First-principles data

Q: What does vdW-DF-cx give for Hf2FePtSb2 (110) (I-42d, no. 122) (d_slab = 8.8 Å)?
A: The work function Φ is 3.90 eV.

Task: estimate the DFT (LDA) result for InGaAl4As6 (Cm) (remark: doubtful: it includes the strain energy of another functional's geometry).
Answer: InAl2As3–GaAl2As3 mixing energy (Imm2 endmembers as reference) 2.921 meV per atom

Q: What does DFT-r2SCAN give for a slab cut parallel to the (100) plane of Ta4N5 (thickness ≈ 14 Å, O substituted for the outermost N)?
A: The density of states within about 0.2 eV of the Fermi energy is 0.247 states/eV per atom.

Task: estimate the DFT-PBEsol result for a Ba_La center in Ca3LaPd4 (P4/mmm, no. 123) (site fraction 1/4).
Answer: energy of substitution 0.80 eV

Task: estimate the DFT-PBEsol result for Au3Ag (11-20) (P-6m2, no. 187) (d_slab = 4.3 Å).
Answer: specific surface energy 1.21 J/m2

Task: estimate the DFT-r2SCAN result for Li substituting for Nb in A15 Nb3Ge (Pm-3n) (1 in 24).
Answer: lattice parameter a 5.139 Å, mean distance between the dopant and its 14 nearest neighbours 3.011 Å and ΔV/V (per-atom volumes) -0.475 %

Task: estimate the PET-MAD-S 1.6 (machine-learned potential) result for Ta substituting for Nb in NbW6Mo (Cmmm) (1 in 4).
Answer: energy of substitution -0.15 eV

Q: What does HSE12 give for a slab cut parallel to the (110) plane of Zr2MnRh (around 11 Å in thickness)?
A: The computed energy band gap is 0.00 eV.

Task: estimate the DFT-PBEsol result for the (100) surface of Co2NiAl5 (I4mm) (9.9 Å film).
Answer: specific surface energy 1.63 J/m2

Q: What does DFT (LDA) give for the (100) surface of LaAg5Zn7 (C2) (4.6 Å film)?
A: The density of states within about 0.2 eV of the Fermi energy is 0.558 states/eV per atom.

Task: estimate the rVV10 result for a V_S^{0} center (site 4 of 5) in SnPt4S10 (C2/m, no. 12) (30-site supercell, all Δμ = 0 relative to the elemental phases).
Answer: E_f 2.05 eV

Task: estimate the DFT-HSE06 result for an As_P center in skutterudite IrP3 (site fraction 1/24).
Answer: energy of substitution 0.49 eV

Task: estimate the DFT-PBEsol result for Mg6Y2Zr (P6/mmm, no. 191) (remark: without LO-TO splitting).
Answer: ω_max(Γ) 289 cm⁻¹

Task: estimate the DFT-HSE06 result for Cs2Mo3As3 (P-6m2, no. 187).
Answer: density of states within about 0.4 eV of the Fermi energy 0.333 states/eV per atom

Q: What does DFT-r2SCAN give for a Te_i^{0} center in Pt5S4Se3Te3 (P3m1, no. 156) (45-site supercell, all Δμ = 0 relative to the elemental phases) (remark: doubtful: it includes the strain energy of another functional's geometry)?
A: The E_f is 2.54 eV.

Q: What does DFT-r2SCAN give for a Li_i^{0} center in SrHfO3 (R-3, no. 148) (cell size N_atoms = 30)?
A: The greatest distance moved by any host atom is 0.281 Å.

Task: estimate the DFT-PBEsol result for the (100) surface of TbVO4 (I41/amd) (10.7 Å film).
Answer: CBM depth below vacuum 4.97 eV

Q: What does DFT-HSE06 give for a F_i^{0} center in K3Ta2NbO9 (Cmmm, no. 65) (30-site supercell, all Δμ = 0 relative to the elemental phases) (remark: doubtful: it includes the strain energy of another functional's geometry)?
A: The E_f is 1.23 eV.

Task: estimate the PET-OMat-S (machine-learned potential) result for Pt5NiGeSi2 (Amm2).
Answer: volume per atom 14.8 Å³/atom

Q: What does r²SCAN+D3(BJ) give for a Ga_Al center (site 4 of 4) in WMoCuAl9 (P312, no. 149) (site fraction 1/27)?
A: The density of states within about 0.4 eV of the Fermi energy is 0.448 states/eV per atom.

Q: What does HSE06+D3(BJ) give for an Au_Sb center in tellurantimony (Sb2Te3) (site fraction 1/14) (remark: doubtful: the k-mesh, or the interpolation on it, may be too coarse)?
A: The computed largest energy gap near the Fermi level is 0.303 eV.
Experiment gives undoped Sb2Te3 (R-3m) a band gap of 0.3 eV (300 K).

Task: estimate the DFT-HSE06 result for MgCd3Se2Te2 (P3m1, no. 156).
Answer: computed largest energy gap near the Fermi level 1.154 eV and computed HOMO-LUMO gap 1.154 eV

Q: What does DFT-HSE06 give for AuCuF6 (P2_1/c, no. 14) (remark: doubtful)?
A: The reciprocal of the direction-averaged inverse hole effective mass is 0.239 m0.

Q: What does DFT-HSE06 give for SrZn2Al5 (010) (Immm, no. 71) (d_slab = 11.0 Å) (remark: doubtful)?
A: The density of states within about 0.2 eV of the Fermi energy is 0.251 states/eV per atom.

Q: What does SCAN+rVV10 give for In2GaTe3 (I4/mmm, no. 139) (remark: doubtful: it includes the strain energy of another functional's geometry)?
A: The formation energy per atom is -0.25 eV atom⁻¹.

Task: estimate the DFT-HSE06 result for beta-Po (10-10) (d_slab = 8.2 Å).
Answer: work function Φ 4.41 eV

Q: What does DFT-HSE06 give for a Cu_i^{0} center in In5AlAs6 (R3, no. 146) (24-site supercell, all Δμ = 0 relative to the elemental phases) (remark: doubtful: it includes the strain energy of another functional's geometry)?
A: The E_f is 1.83 eV.

Q: What does OFR2 give for the (001) surface of Te (Pm-3m) (9.5 Å film)?
A: The specific surface energy is 0.22 J/m2.

Task: estimate the DFT-PBEsol result for BaMnP2S8 (P-3, no. 147) (remark: doubtful).
Answer: average electron effective mass 0.43 m0

Q: What does DFT-PBEsol give for Zr2TiGe2 (100) (P4/mbm, no. 127) (d_slab = 10.4 Å)?
A: The work function Φ is 3.62 eV.

Task: estimate the SevenNet-l3i5 (machine-learned potential) result for a V_Se^{0} center in BaIn2S2Se2 (Cccm, no. 66) (28-site supercell, all Δμ = 0 relative to the elemental phases).
Answer: E_f 2.00 eV

Q: What does OFR2 give for an As_Si center (9-fold site) in Nb5Si3 (Fmmm, no. 69) (site fraction 1/12) (remark: doubtful: it includes the strain energy of another functional's geometry)?
A: The energy of substitution is 0.51 eV.